Calculated properties

cubic Bi4 Ce3 Pd3 (I-43d) | LAK | volume per atom 27 Å³ per atom